With harmonic transition-state theory on RPBE//rev-vdW-DF2, we obtain for the fragmentation of adsorbed Co(CO)3 into Co(CO)2 and CO adspecies on Si-terminated CoSi2(111) (remark: the barrier may be far too high, as the top wasn't joined to the reactant; no saddle, as the path falls straight to the products) a log10 of the forward rate constant in s⁻¹ (200 °C) of 7.0, a log10 of the forward rate constant in s⁻¹ (300 °C) of 7.9, a log10 of the forward rate constant in s⁻¹ (400 °C) of 8.6 and a log10 of the backward rate constant in s⁻¹ (300 °C, per site at unit coverages) of -0.3.
With r2SCAN molecular dynamics, we obtain for the recoil ejection of InF from the surface of initially bare amorphous InGaZnO4, then modified (added HF: 7.7 per nm²) (kick along the outward normal to the group InF as a whole, which has 3 In-O and 2 In-F bonds to the surface and whose In lies 1.80 Å below the highest atom, 1.16 nm² cell at 0 K, one trajectory after a recoil of 8.361 eV, the departing fragment being the kicked atoms with any ligands that hung on them, less any that have broken away) (remark: may be off, as the trajectory didn't conserve energy well; a learned potential made the glass) a force pulling the departing fragment back (at 14.8 fs) of 3.61 eV/Å, a force pulling the departing fragment back (at 32.8 fs) of 4.82 eV/Å, a force pulling the departing fragment back (at 53.8 fs) of 4.53 eV/Å, a force pulling the departing fragment back (at 83.8 fs) of 1.20 eV/Å, a force pulling the departing fragment back (at 122.8 fs) of 2.17 eV/Å and a force pulling the departing fragment back (at 181.3 fs) of 0.75 eV/Å.
With RPBE//r2SCAN+rVV10, we obtain for the etch step (*Si)2(*SiH)SiH + H(g) → (*Si)2SiH2 + *SiH (H• breaking the Si-Si dimer bond; doped with P; P in place of a subsurface Si, two bonds from the site) on (2×1) Si(100) with one hydrogen atom chemisorbed on each atom of the surface dimers (supercell cross-section 1.18 nm²) (remark: not checked against measurements; a state is metallic, and so sensitive to the k-mesh) a reaction energy (from the separated reactants to the product, at the best site found) of -1.82 eV.
Calculations on the Co_{i} defect in PbZrO3 (lead zirconium oxide) (Pbam) with DFT (r2SCAN) yield a distance from the Co atom to its nearest neighbour, O (charge +5) of 1.80 Å, a distance from the Co atom to its nearest neighbour, O (charge +3) of 1.86 Å, a distance from the Co atom to its nearest neighbour, O (charge +2) of 1.94 Å, a distance from the Co atom to its nearest neighbour, O (charge +1) of 2.10 Å, a distance from the Co atom to its nearest neighbour, O (charge 0) of 1.98 Å and a distance from the Co atom to its nearest neighbour, O (charge -1) of 1.96 Å.
With DFT (r2SCAN), we obtain for C occupying one Si site near the interface between (11-20)-oriented 4H-SiC and its SiO2 overlayer (at a depth of 2.1 Å in amorphous SiO2 from interface 2, 4-fold coordinated by O) (remark: one site in one model; not converged with the cell's size; the same calculation in HSE06 missed its lab check) a transition level above valence band of 4H-SiC (+2/+1) of 0.02 eV.
With hybrid DFT (HSE06), we obtain for interstitial H in amorphous Sn-Zn oxide (Sn:Zn = 1:1) (mean over 4 sites with 1 Sn around the site) (remark: a learned potential made the glass; not checked against measurements; in r2SCAN it would probably ionise first at some sites) a lowest single-hop barrier (charge -1, H moves among the metals) of 1.34 eV.
Calculations on Mg on Ga's site next to Mg on Ga's site in beta-Ga2O3 (C2/m) (charge +1, spin 3/2, on the Ga site with 6 O at a mean 2.00 Å and the Ga site with 6 O at a mean 2.00 Å, about C1 symmetry, nucleus: O with 2 Ga at 1.90 Å and 1 Mg at 2.11 Å, 4.93 Å from the atom with the most spin) with hybrid DFT (HSE06) yield an isotropic ¹⁷O hyperfine coupling a of -22.6 MHz, an axial ¹⁷O hyperfine coupling b (A∥ = a + 2b) of -33.9 MHz, a quadrupole coupling eQVzz/h of ¹⁷O of -8.41 MHz, a field-gradient asymmetry η of 0.42, a net spin on the atom (in its Voronoi cell) of 0.644 electrons and a net s spin on the atom (in its PAW sphere) of 0.013 electrons.
Calculations on O on Se's site in orthorhombic Sb2Se3 (Pnma) (on the 4c site with 3 Sb neighbours at a mean 2.76 Å, in the growth that favours it most, with chemical potentials relative to the elements of -2.42 eV for O and -0.48 eV for Se) with r2SCAN+rVV10 with HSE06 band edges (remark: not checked against measurements) yield a formation energy with Fermi level at valence band top (charge +2) of 1.21 eV.
Calculations on an N atom (in H3N2; bonded to H and N, and to Ga of the surface) of the adsorbed product of the step N2H4 → NHNH2* + H* (N2H4 dissociates at a bond to H) on clean (110) surface of GaAs (surface coverage 0.74 nm⁻²) with r2SCAN on r2SCAN+rVV10 geometries (remark: the product may have lower forms) yield a Bader charge of N (ground state) of -0.89 e, a Bader charge of N (with the core hole, counting its charge) of -0.85 e and an adsorbate's gain of Bader electrons with the core hole (which overstates the charge transfer) of 0.43.
With transition-state theory with Eckart tunneling on ωB97M-V//ωB97X-D3(BJ), we obtain for the gas-phase ligand exchange Rh(Me-amd)(CO)2 + SiH3N(CH3)2 → Rh(N(CH3)2)(CO)2 + SiH3N(C(CH3)(NCH3))(CH3) (Me-amd: N,N'-dimethylacetamidinate) (remark: not checked against measurements; in ωB97M-V at 300 °C it's limited by the products' separation, so only an upper bound) a log10 of the reaction probability per collision (100 °C, high-pressure limit) of -16.2, a log10 of the reaction probability per collision (200 °C, high-pressure limit) of -12.7, a log10 of the reaction probability per collision (300 °C, high-pressure limit) of -10.5 and a log10 of the reaction probability per collision (400 °C, high-pressure limit) of -9.1.
With PBE0-D3(BJ)//ωB97X-D3(BJ), we obtain for the gas-phase protolysis Pt(CH3)CpCl2 + HCl → PtCpCl3 + CH4 (remark: the same calculation in ωB97M-V missed its lab check on activation energies) an activation enthalpy at 298 K (from separated reactants, singlet path) of 155.5 kJ/mol.
With DFT (r2SCAN), we obtain for the Mg_{B} defect in c-boron nitride (spin-polarized, total moment 2 μB at charge state +1 and 1 μB at charge state 0) (remark: one charge would lose its carrier to a band; depends on the cell's size; such energies were too low in their lab check) a vertical emission energy if radiative (electron capture at charge +1) of 4.89 eV and a vertical photoionization energy (hole release from charge +1) of 0.11 eV.
With DFT (r2SCAN), we obtain for P-4m2 GaAlAs2 with 3.4×10²⁰ O atoms/cm³ occupying 1.56% of the As positions (ordered alloy, periodic array of neutral dopants, at the undoped r2SCAN lattice, site symmetry mm2, no spin-orbit coupling) (remark: not checked against measurements; another form is close in energy, and other methods may prefer it; other states lie between the host-like edges) a calculated change in the band gap on doping (between the host-like band edges) of 0.064 eV.
Calculations on the band of the Si-O stretch of OH bonded to Si (mixed with the bend of OH bonded to Si; motion of the slab's own bonds; 10 modes per cell) at the reacting site before the step O-H* + MoOCl4 → O-MoOCl3* + HCl on (101) surface of α-cristobalite SiO2 with 4.9 Q³ silanols/nm² (supercell cross-section 1.6 nm²) with DFT-PBEsol yield a mean length of the stretching bonds of 1.642 Å.
With hybrid DFT (HSE06), we obtain for the Ni_{La} defect in A-lanthanum(III) oxide (charge +1, spin 2, about Cs symmetry, nucleus: O with 1 Ni at 1.87 Å and 3 La at 2.52 to 2.62 Å, 1.87 Å from the atom with the most spin) (remark: a lower, rearranged state exists) a principal ¹⁷O hyperfine value (smallest in size) of -3.60 MHz, a principal ¹⁷O hyperfine value (middle in size) of -11.9 MHz, a principal ¹⁷O hyperfine value (largest in size) of -20.0 MHz and a core-polarization part of the isotropic ¹⁷O hyperfine coupling of 8.11 MHz.
With DFT (r2SCAN), we obtain for a Ga atom (bonded to 4 O; to 5 O without the defect; 2.38 Å from the defect) at an O vacancy with two H 2.1 and 4.1 Å away (charge +2; as one H on metal and a hydroxyl; the missing O was bonded to 1 In and 2 Ga; the metals nearest to the vacant site are Ga at 2.4 Å, In at 2.5 Å, Ga at 2.6 Å, In at 3.2 Å and In at 3.3 Å) in amorphous InGaZnO_x (In/Ga/Zn molar ratio 3/2/1) (remark: not checked against measurements; a learned potential made the glass; without the cell's charged background, about 0.2 eV higher per unit of positive charge; with the core hole its sign may differ) an initial-state Ga 1s binding-energy shift (relative to its element's mean in the defect-free film) of 0.28 eV and an initial-state Ga 1s binding-energy shift (relative to the same atom without the defect) of 0.29 eV.